DFT results

Crystal  Symmetry  Case  Method  Remark  Result
bare GaN(10-10) surface  -  F atom (bonded to C; one of 6 alike) of intact adsorbed hexafluoroacetylacetone (enol), at a coverage of 1.01/nm²  r2SCAN+rVV10  at best metastable, as a reacted form is lower  interatomic distance between bonded F and C atoms 1.34 angstrom; height above the topmost non-hydrogen atom of the adsorbate-free surface 3.4 angstrom
bare α-Al2O3(0001)  -  F atom (bonded to C; one of 2 alike) of intact adsorbed CF2, coverage 0.73 per nm²  r2SCAN+rVV10  at best metastable, as a reacted form is lower  interatomic distance between bonded F and C atoms 1.30 angstrom; height above the topmost non-hydrogen atom of the adsorbate-free surface 2.3 angstrom
bare AlN(10-10)  -  F atom (bonded to C, and to Al of the surface) of intact adsorbed hexafluorobutadiene, coverage 1.08 per nm²  r2SCAN+rVV10  at best metastable, as a reacted form is lower  interatomic distance between bonded F and C atoms 1.45 angstrom; adsorbate–surface F–Al bond length 1.95 angstrom; height above the topmost non-hydrogen atom of the adsorbate-free surface 1.7 angstrom
rutile SnO2(110) bearing terminal and bridging OH at 4.7 and 4.7 nm⁻² respectively  -  F atom (in C2F3O2; bonded to C; one of 3 alike) of the adsorbed product of the step OH* + CF3COOH → O2CCF3* + H2O, at a coverage of 0.78/nm²  r2SCAN+rVV10  the product may have lower forms  interatomic distance between bonded F and C atoms 1.33 angstrom; height above the topmost non-hydrogen atom of the adsorbate-free surface 2.9 angstrom
clean m-HfO2(-111)  -  F atom (bonded to C; one of 2 alike) of intact adsorbed CHF3, at a coverage of 0.76/nm²  r2SCAN+rVV10  -  interatomic distance between bonded F and C atoms 1.32 angstrom; height above the topmost non-hydrogen atom of the adsorbate-free surface 3.0 angstrom
4H-SiC  P63mc  Mg on Si's site next to interstitial F, 4H polytype, charge +1, C1 but nearly Cs symmetry  PBEsol at r2SCAN's lattice  the ground state's spin is unsure  F-C bond distance at the defect site 1.447 angstrom; Mg-F bond distance at the defect site 1.783 angstrom